{"compound": "ZnCdMg2Te4", "space_group": "Cm", "method": "HSEsol", "average electron effective mass [m₀]": 0.16}